Simulation summary

Calculations on the gallium-arsenic pair (Ga_As–As_Ga) in GaAs (charge -1, spin 1/2, about C3v symmetry, nucleus: Ga with 4 As at 2.44 to 2.46 Å, 2.46 Å from the atom with the most spin, mean of 6 alike) with HSE06 (remark: this charge is never the stable one; rough, as it's sensitive to the k-mesh; the isotropic part lacks core polarization) yield a gallium-69 hyperfine parameter along the principal axis of weakest coupling of 31.9 MHz, an intermediate-magnitude principal value of the ⁶⁹Ga hyperfine tensor of 33.6 MHz and a ⁶⁹Ga A-tensor eigenvalue of largest magnitude of 40.9 MHz.
With r2SCAN on HSE06 geometries, we obtain for the nitrogen-gallium pair (N_O–Ga_Al) in alpha-Al2O3 (charge +2, spin 1/2, about C1 symmetry, nucleus: O with 1 N at 1.44 Å and 3 Al at 1.87 to 2.15 Å, 1.44 Å from the atom with the most spin) an oxygen-17 quadrupole coupling constant (QCC) of -13.3 MHz and a spin-up minus spin-down electron count in the atom's Voronoi cell of 0.065 electrons.
With optB88-vdW//rev-vdW-DF2, we obtain for CH3CH2OH adsorbed on Ru(0001) with a precoverage of 2.9 PF3 nm⁻² (cell cross-section 1.02 nm^2) (remark: the same calculation in rev-vdW-DF2 missed its lab check on clean surfaces) an E_ad (negative = bound) of -1.12 eV and an adsorption energy difference from the bare surface (positive if weaker) of -0.24 eV.
With B3LYP-D4/C-PCM with 12 explicit outer waters, we obtain for [Pd(C2HO4)(H2O)3]+ in water (square planar, singlet, ligand bound by 1 carboxyl O, protonated at carboxyl O; ligand, in any protonation state: oxalate) a mean coordination bond length ⟨Pd–O(carboxyl)⟩ of 1.994 Å, a mean Pd–O(aqua) distance of 2.047 Å, a n_HB donated to outer-shell waters of 6 and a number of H-bonds accepted by the solute from the outer waters of 3.
Calculations on a random distribution of Ru on the Al sublattice of Ru2Al3 (space group No. 139) (20% Al-site defects, equivalent to 12.0 in every 100 lattice sites, spins initialized ferromagnetically) with PBEsol (remark: a cell changed shape, which a film might not allow) yield a density of 8.06 g/cm3 and a relative volume difference from the pristine crystal with the same number of sites (uncertain by 0.5 percentage points or more) of 0.2 %.
With r2SCAN on HSE06 geometries, we obtain for B on C's site next to Cl on C's site in 4H-SiC (space group P63mc) (4H polytype, charge +1, spin 1/2, on the hexagonal site of C and the quasi-cubic site of C, about Cs symmetry, nucleus: Si with 3 C at 1.83 to 1.84 Å, 1 Cl at 2.49 Å and 3 Si at 2.61 to 2.62 Å, with the most spin) (remark: the isotropic part lacks core polarization) a ²⁹Si a_iso of -183 MHz and an anisotropic ²⁹Si hyperfine constant b (A∥ = a + 2b) of -47.0 MHz.
Calculations on oxygen-site carbon (C_O) in ZnO (M_tot = 1 μ_B at q = +3, M_tot = 0 μ_B at q = +2, metastable state at q = +3) with DD-r2SCAN (remark: one charge is never the lowest (negative U); such values missed their lab check) yield a PL FWHM (0 K, electron capture, initial charge +3) of 0.36 eV.
With G0W0@ωB97X-D3(BJ)//ωB97X-D3(BJ), we obtain for gaseous VPhCl3 (name: trichloro(phenyl)vanadium) (remark: not checked against measurements) a binding energy of occupied level 13 counted down from the HOMO, degenerate levels counted once of 13.5 eV, a binding energy of occupied level 14 counted down from the HOMO, degenerate levels counted once of 13.5 eV, a binding energy of occupied level 15 counted down from the HOMO, degenerate levels counted once of 14.1 eV, a binding energy of occupied level 16 counted down from the HOMO, degenerate levels counted once of 15.0 eV, a binding energy of occupied level 17 counted down from the HOMO, degenerate levels counted once of 15.6 eV and a binding energy of occupied level 18 counted down from the HOMO, degenerate levels counted once of 15.8 eV.
With rev-vdW-DF2, we obtain for H abstraction from SiH4* forming SiH3* and H* on Ir(211) functionalized with 1.6 acac per nm² (1.82 nm² cell, acac: acetylacetonate) (remark: this method missed its lab check on clean surfaces' barriers; the layer rearranges into a lower form than its reference; it may split as it lands; the layer has a lower arrangement that the search missed; counts from the reactant's rearranged layer; the search may have missed a lower arrangement of the layer; the saddle is mainly another motion than the bond's breaking; further bonds break past the saddle) a barrier height from the adsorbed reactant to the transition state of 0.43 eV.
Calculations on a C atom (in C5H7O2; bonded to O and 2 C; one of 2 alike) of reacted acetylacetone (enol) (split into C5H7O2 (on Si) and H (on Si)) on bare Si(111), with adatoms and rest atoms (2×2) (adsorbed at a surface density of 0.65 × 10¹⁴ per cm²) with HSE06 ΔSCF on r2SCAN+rVV10 geometries (remark: the real surface's full reconstruction is left out; other products may be lower; less sure, as electrons probably drifted into a level that the hole pulls down) yield a C 1s core-level binding energy (CLBE, from the surface's pre-adsorption vacuum level, aligned to one measured peak) of 291.35 eV.
With r2SCAN, we obtain for a Zn atom (bonded to 4 O; 3.42 Å from the defect) at an O vacancy (charge +2; the missing O was bonded to 3 Ga; nearest metals Ga at 2.7 Å, Ga at 2.7 Å, Ga at 3.3 Å, Zn at 3.3 Å and Ga at 3.3 Å) in amorphous Ga-Zn oxide (Ga:Zn = 2:1) (remark: such values missed their lab check; a learned potential made the glass) a ⁶⁷Zn quadrupole coupling constant (C_Q) of 17.4 MHz and a quadrupolar asymmetry of 0.62.
With TASK, we obtain for vacant O site near the junction of SiO2 with the (111) surface of Si (at a depth of 2.4 Å in amorphous SiO2 from interface 1, 2-fold coordinated by Si) (remark: one site in one model; shallow levels aren't counted) a stable charge state throughout the Si band gap of 0.00 e.
Calculations on a surface In atom (bonded to 6 O; 1.7 Å below the adsorbate-free surface's top heavy atom) beside reacted acetylacetone (enol) (split into C5H7O2 (on In) and H (on O)) on hydroxylated bixbyite In2O3(111), with 3.4 bridging OH per nm² (coverage 0.56 per nm²) with r2SCAN+rVV10 (remark: other products may be lower) yield a minimum In–O bond length of 2.12 Å and a d_max(In–O) of 2.26 Å.
Calculations on Si on C's site next to a vacancy of C in C (space group Fd-3m) (charge -1, spin 1/2, about C2h symmetry, nucleus: C with 3 C at 1.52 to 1.56 Å and 1 Si at 1.95 Å, 2.68 Å from the atom with the most spin, mean of 2 alike) with HSE06 yield an isotropic HFCC for ¹³C of -8.62 MHz, a dipolar part of the ¹³C hyperfine interaction, (A∥ − A_iso)/2 of -0.43 MHz, a spin-up minus spin-down electron count in the atom's Voronoi cell of -0.004 electrons, a net s-electron spin within the atom's projector augmented-wave sphere of -0.001 electrons and a N_p↑ − N_p↓ in the atom's PAW sphere of -0.003 electrons.
Calculations on gallium interstitial in amorphous Ru72B28 (inserted into the largest voids, then relaxed, average over sites) with PBEsol on r2SCAN geometries (remark: not checked against measurements; a learned potential made the glass) yield an insertion energy relative to bulk Ga of 0.17 eV.
With HISS, we obtain for germanium-site magnesium (Mg_Ge) in quartz-type GeO2 (M_tot = 0 μ_B at q = 0, M_tot = 1 μ_B at q = -1, metastable state at q = -1) (remark: it has rearranged away from the named sites; such values missed their lab check) an energy released on relaxing charge state 0 from the equilibrium geometry of charge state -1 to its own of 2.76 eV.
Calculations on outward diffusion of N at the Si/Ti-terminated TiSi(210) surface (axes b < c < a, the most weakly bound atom of an adsorbed layer of 10.3 N atoms/nm² (10 per cell), with the others left on the surface, from its most stable site up to 2.15 Å deep to that on the surface) with r2SCAN+rVV10 on rescaled rev-vdW-DF2 geometries (remark: not checked against measurements; the layer reconstructs the surface, and other reconstructions may be lower) yield an overall ΔE‡ (no ZPE correction) of 2.01 eV.
Calculations on an O atom (bonded to 2 In and 1 Ga; 2.70 Å from the defect) at interstitial H (charge -1; as H on metal; nearest metals In at 1.8 Å, Ga at 2.9 Å, Ga at 3.0 Å, Ga at 3.2 Å and Ga at 3.3 Å) in In-Ga-O in the amorphous phase (In:Ga at. ratio 1:1) with r2SCAN (remark: not checked against measurements; a learned potential made the glass; usually not the lowest form at this charge; without the cell's charged background, about 0.2 eV higher per unit of positive charge; with the core hole its sign may differ) yield an initial-state O 1s binding energy relative to the average for oxygen in the defect-free film of -0.42 eV and an initial-state O 1s core-level binding energy shift relative to the same atom in the defect-free structure of -0.68 eV.
With HSE06, we obtain for the scandium-manganese pair (Sc_Ga–Mn_Ga) in GaN (charge -1, spin 5/2, about Cs symmetry, nucleus: Ga with 4 N at 1.91 to 1.97 Å, 3.17 Å from the atom with the most spin) (remark: the isotropic part lacks core polarization) a gallium-69 contact hyperfine constant of 7.56 MHz and an anisotropic part (A∥ − a_iso)/2 of the ⁶⁹Ga hyperfine interaction of 0.60 MHz.
With HSE06 on r2SCAN geometries, we obtain for Zn2SnO4 (P4122) with 12.5% of the Sn sites occupied by Ta (1.5×10²¹ cm⁻³) (non-SOC calculation, ordered array of neutral impurities, host at its undoped r2SCAN lattice constants) (remark: not checked against measurements) a Fermi energy E_F above the conduction-band minimum (CBM) of 1.341 eV.
With r2SCAN, we obtain for the silicon-nitrogen pair (Si_La–N_O) in A-type La2O3 (charge +3, at a 4-fold site of O, C1 symmetry, atom: the defect's N, with 1 O, 1 Si and 2 La as neighbours) a highest single-atom vibrational wavenumber with all other atoms frozen of 826 cm⁻¹, a single-atom vibrational frequency along the axis of intermediate stiffness with all other atoms frozen of 595 cm⁻¹ and a lowest principal Einstein frequency of the atom with the rest of the lattice held fixed of 260 cm⁻¹.
Calculations on wet-chemical oxidation of the Ge-H bond in GeH2(GeH3)-H (cluster model for Ge) with an aqueous H2SO5 solution (3 extra explicit H2O, preassociated etchant at 1 mol/L, concerted oxidation) with LC-ωPBE-D3(BJ)/SMD//B3LYP-D4 (remark: this method missed its lab check) yield a free energy of the pre-reaction complex with respect to the isolated reactants at 25 °C of 24.3 kJ/mol, a transition-state Gibbs free energy relative to separated reactants, Ge-O and H-O formation, Ge-H and O-O cleavage and H transfer at 25 °C of 138.6 kJ/mol and a ΔG(separated reactants → product complex) at 25 °C of -374.4 kJ/mol.
With r2SCAN, we obtain for the (1 0 0) surface of HfSi2 (space group No. 63) (C49, c < a < b, 16.5 Å slab, 1×1 in-plane cell, relaxed, split within one atomic plane, 1 Hf plus 1 Si per cell outermost on one side and 1 Hf plus 3 Si on the other, side with 1 Hf plus 1 Si per cell outermost, Hf lying 1.27 Å under the outermost atom) (remark: r2SCAN probably overstates the clean faces' magnetism) a z − z_bulk (z along the outward surface normal) of -1.26 Å, an in-plane displacement from the bulk position of 1.82 Å, a partial charge from Bader analysis of 1.31 e, a nearest Hf–Si separation of 2.664 Å and an on-site magnetic moment m of 0.04 μB.
With HSE06 on r2SCAN geometries, we obtain for an O atom (bonded to 4 Zn at 1.94 to 2.06 Å) (the lower in coupling of 2 such) in Ga-Zn-O in the amorphous phase (Ga:Zn at. ratio 1:5) (sample 4, generated by quenching, no defect introduced) (remark: such values missed their lab check; a learned potential made the glass; the sign means little, as η is near 1) a ¹⁷O quadrupole coupling C_Q (eQV_zz/h) of -3.05 MHz.
With PBEsol, we obtain for the band of the C-H stretch of CH bonded to two C and Ir (4 modes per cell) at the reacting site after the step O-H* + Ir(MeCp)(chd) → O-Ir(chd)* + MeCpH (chd = 1,3-cyclohexadiene) on low-cristobalite SiO2(101) (single-silanol coverage: 4.9 nm⁻²) (supercell cross-section 1.6 nm²) (remark: not checked against measurements; the product may have lower forms; rough, from few k-points) an absolute IR intensity A per cell (E ∥ surface, both directions summed) of 9.9 km/mol.
With r2SCAN on r2SCAN+rVV10 geometries, we obtain for a C atom (bonded to 3 H and Si; one of 2 alike) of intact adsorbed SiMe2(NMe2)2 on clean (101)-oriented anatase-type TiO2 surface (adsorbed at a surface density of 0.86 × 10¹⁴ per cm²) a ground-state QTAIM charge of C of -0.73 e, an atoms-in-molecules (AIM) charge on C with the core vacancy present and its charge counted of -1.41 e, an extra electrons in the adsorbate's Bader volumes with the core hole relative to the ground state (overestimate of charge transfer) of 0.10 and a peak-to-peak variation of the initial-state carbon 1s shift among like atoms of 0.29 eV.
With HSE06, we obtain for hafnium-site germanium (Ge_Hf) in HfSiO4 (space group No. 141) (total magnetic moment 0 μB for q = 0 and 1 μB for q = -1) (remark: one charge is never the lowest (negative U); such barriers missed their lab check, and real ones can be far lower) a non-radiative electron-capture barrier by Marcus theory, starting from charge state 0 of 0.39 eV, an E_b,p (classical, CC diagram, q = -1 before capture) of 1.76 eV and a Marcus barrier for hole capture in charge state -1 of 0.91 eV.
Calculations on an O atom (bonded to 1 W at 1.96 Å and 2 Hf at 2.04 to 2.36 Å; 2.4 Å from the defect's centre; 2.2 Å into the monoclinic HfO2(010) from the electrode's outer plane) at interstitial O (1.3 Å outside the electrode's outer plane) in a stack of (010)-oriented monoclinic HfO2 between (110)-oriented tungsten electrodes with an additional 5.6 oxygen atoms per square nanometre with r2SCAN ΔSCF (remark: atoms' shifts narrowly missed their lab check; one small model of the interface; the shift's zero is unsure by a few tenths of an eV) yield a ΔBE(O 1s) vs. the defect-free m-HfO2(010) mean at 3–5.5 Å from the metal of -1.04 eV.
Calculations on the reaction PH2* + H* → PH* + H2(g) (elimination from an adsorbed fragment; the group's H leaves with the other site's H) at two bonded surface atoms (Ge-PH2 and Ge-H) on H-covered Ge(110) surface, apart from the reacting sites (periodic surface cell, 1.36 nm²) with r2SCAN+rVV10 yield an E_ZPE(TS) − E_ZPE(initial state) of -0.11 eV.
With optB88-vdW//rev-vdW-DF2, we obtain for the TaCl* → Ta* + Cl* elementary step on the (110) facet of Al3Ta (Al termination, 8.6 C/nm² precoverage) (cell cross-section 1.4 nm^2) (remark: the same calculation in rev-vdW-DF2 missed its lab check on clean surfaces' barriers; the layer has a lower arrangement that the search missed; the saddle has no imaginary mode on a rigid slab; the surface itself rearranges; may include a further rebuilding of the surface) an E_TS(covered) − E_TS(clean), both relative to the gas phase of -2.77 eV.
Calculations on an In atom (bonded to 6 O at 2.09 to 2.43 Å) in amorphous indium gallium zinc oxide with an atomic ratio of In:Ga:Zn = 3:2:1 (sample 3, generated by quenching, no defect introduced) with r2SCAN (remark: such values missed their lab check, which had only other elements; a learned potential made the glass; the sign means little, as η is near 1) yield a C_Q(¹¹⁵In) of 255 MHz and a quadrupolar asymmetry of 0.92.
Calculations on an extra Ca atom in phosphosilicate glass with one P to eight Si (q = +1, midgap Fermi level, mean over the most stable site in each supercell) with r2SCAN (remark: not checked against measurements; the glass is a bond-switching model; charge or spin leaves the guest in some cells) yield an insertion energy relative to bulk Ca of -1.59 eV and a solution energy with a gas-phase Ca atom as reference of -3.69 eV.